A Ru atom (bonded to 4 O, and to As of the surface) of intact adsorbed RuO4 on bare GaAs(110) (coverage 0.74 per nm²) was studied in r²SCAN ΔSCF on r²SCAN+rVV10 geometries (remark: not checked against measurements; partly dissociated, with a bond stretched by over 18%; a bond of the surface opens; less sure, as electrons probably drifted into a level that the hole pulls down; less sure for a transition metal in a compound), where its Ru 3d5/2 XPS peak shift in binding energy, referenced to Ru with 4 bonded O neighbours in RuO4 vapour equals -7.27 eV and its final-state contribution to the Ru 3d5/2 core-level shift relative to Ru bonded to 4 O in gas-phase RuO4 equals -3.65 eV.